First-principles data

When a (210)-oriented surface of SnPdLi2 (space group F-43m, #216) is calculated with DFT-r2SCAN, the electron work function is 3.70 eV.
We ran r²SCAN+rVV10 on BiLa3O2Se (space group R3m, #160) and found that its ρ_calc is 7.02 g/cm^3, its formation energy ΔEcp relative to the most competing phases is 122 meV atom⁻¹ and its cohesive energy per atom is 6.06 eV/atom.
We ran DFT-r2SCAN on Cd2Si2AsP3 (space group C2, #5) and found that its volume is 21.8 Å³ per atom.
We ran DFT-PBEsol on In3SeS3 (space group R3m, #160) and found that its magnetic moment is 0.00 Bohr magnetons per atom.
We ran r²SCAN+rVV10 on NaMoO6Br (space group P21212, #18) and found that its volume is 13.3 Å³ per atom.
We ran DFT-r2SCAN on a (10-11)-oriented surface of Ti5Si3C (space group P63/mcm, #193) and found that its electron work function is 3.67 eV.
We ran DD-RSH-CAM with spin-orbit coupling on Ge5Si3S16 (space group P1, #1) and found that its calculated energy by which the lowest direct gap exceeds the band gap with the DD-RSH-CAM functional is 0.00 eV.
When SnPd3O8 (space group P2/m, #10) is calculated with DFT-r2SCAN, the compression modulus is 63 GPa.
We ran DFT-HSE06 on BaAu2SnTe4 (space group I222) and found that its calculated bandgap energy is 0.67 eV.
When Be2AsN3 (space group Imm2, #44) (carriers: holes) is calculated with PBEsol, with HSE06's band energies (remark: not converged), the hole mobility weighted by the density-of-states effective mass to the power 3/2 is 370 cm2/V·s and the hole transport lifetime τtr is 40 fs.
We ran DFT-HSE06 on SnCdK2Te2Se2 (space group Fmm2, #42) and found that its volume is 32.8 Å³ per atom.
When a (10-12)-oriented surface of Au2Ta (space group P6/mmm, #191) is calculated with r²SCAN+rVV10, the electron work function is 4.70 eV.
We ran r²SCAN+rVV10 on the (110) surface of InGa3Sb4 (space group P-43m) and found that its E_surf is 0.63 J/m2.
We ran DFT-PBEsol on the (001) surface of PrCr2Si2C (space group P4/mmm) (another cut) and found that its E_surf is 1.75 J/m2.
We ran DFT-r2SCAN on Ta3TiN4 (space group Pm-3m, #221) and found that its magnetic moment is 0.00 Bohr magnetons per atom.
We ran r²SCAN+rVV10 on HfTa2Sb (space group P42/mmc) and found that its volume is 19.0 Å³ per atom.
We ran DFT-r2SCAN on a (311)-oriented surface of NaCl-type LaO and found that its E_surf is 1.04 J/m2.
When AlCo4Fe5 (space group R3m, #160) is calculated with DFT-r2SCAN, the largest atomic magnetic moment is 2.98 μ_B, the magnetization is 2.02 T, the magnitude of the spin polarization at the Fermi level is 32 % and the energy advantage of parallel spin alignment over the best alternative arrangement is 65 meV per magnetic atom.
When SnBaRb2Te4 (space group I-42m, #121) is calculated with r²SCAN+rVV10, the magnetic moment is 0.00 Bohr magnetons per atom.
We ran TASK on Ga2Cd3Si2As4S4 (space group P-4, #81) and found that its calculated direct–fundamental bandgap difference (TASK) is 0.00 eV.
When a (110)-oriented surface of Cu4HfSc (space group P4/mmm, #123) is calculated with DFT-PBEsol, the electron work function is 4.19 eV.
We ran DFT-r2SCAN on a (010)-oriented surface of CaMg2C3O9 (space group Cc, #9) and found that its E_surf is 1.28 J/m2.
When ScAuO2 (space group R-3m, #166) (temperature: 300) is calculated with DFT-r2SCAN, the maximum directional lattice thermal conductivity at 300 K from the Boltzmann transport equation with r2SCAN is 21.85 W m⁻¹ K⁻¹, the isotope-pure κph at T = 300 K, averaged over directions (BTE, r2SCAN) is 17.58 W m⁻¹ K⁻¹, the 4-phonon to total scattering rate ratio for heat-carrying modes (phonon BTE, r2SCAN, 300 K) is 13.4 %, the Λ50 at 300 K (phonon BTE, r2SCAN) is 43.0 nm, the phononic thermal conductivity κph parallel to the crystallographic a axis at 300 K from the BTE at the r2SCAN level is 15.43 W m⁻¹ K⁻¹ and the BTE-calculated b-direction phonon thermal conductivity κph at 300 K in r2SCAN is 15.43 W m⁻¹ K⁻¹.
We ran MPB, on r²SCAN with the gap of HSE06 on CdSrSeS (space group R3m, #160) and found that its shortest anomalous-dispersion wavelength λ_min of a waveguide is 703 nm.
When ZnBeC (space group F-43m, #216) is calculated with HSE06 with spin-orbit coupling where it matters, at 300 K, the n-type DOS effective mass md* at the HSE06 level is 0.76 m_0.
When KBiTi2O6 (space group R3) is calculated with DFT-r2SCAN, the volume is 12.4 Å³ per atom.
When Sc(C2H3O2)(OCN)F (space group P1, #1) is calculated with DFT-HSE06, the magnetic moment is 0.00 Bohr magnetons per atom.
When MoS2 (space group P63/mmc, #194) is calculated with PBEsol, with HSE06's band energies, the percentage of hole resistivity due to acoustic phonon scattering (rounded to the nearest 5%) is 80 %, the hole transport lifetime τtr is 170 fs, the hole mobility μh along the tetragonal, trigonal or hexagonal c axis is 250 cm2/V·s, the hole mobility μh along the most favorable axis, calculated with full matrix elements is 550 cm2/V·s, the magnitude of the thermoelectric power α for hole doping of 10¹⁸ cm⁻³ within that model is 390 μV/K and the hole DOS effective mass from the HSE06 band structure is 0.63 m_0.
We ran DFT-r2SCAN on NbBiO4 (space group P2/c, #13) and found that its ρ_calc is 7.66 g/cm^3, its formation energy ΔEcp relative to the most competing phases is 17 meV atom⁻¹ and its cohesive energy per atom is 5.63 eV/atom. Experiment gives NbBiO4 (phase not stated) a density of 7.297 g/cm³ (from XRD lattice parameters).
We ran DFT-r2SCAN on Hf3LiN4 (space group Pm-3m, #221) and found that its reflectance difference between polarizations at 555 nm is 0 points.
When W4Zn4Na2SiO16F6 (space group P-1, #2) is calculated with r²SCANh, the calculated bandgap energy is 4.36 eV.
When Na2MnO2 (space group Immm) is calculated with DFT-r2SCAN, the ρ_calc is 3.42 g/cm^3 and the cohesive energy per atom is 3.91 eV/atom.